Computed values

| Crystal | Symmetry | Case | Theory | V/N [Å^3/atom] |
|---|---|---|---|---|
| La2AgAuIn4 | Amm2 | - | SG4 | 24 |
| Ir₂Rh₄Al₃Ga₃ | No. 47 | uniaxially strained by +1.6% along [100] | HSE | 13 |
| C4Cl3CoO4Si | R3 | - | CHGNet 0.3.0+D3(BJ) (machine-learned potential) | 19 |
| Ta2ReS2Se4 | P3m1 | - | r2SCAN+D3(BJ) | 21 |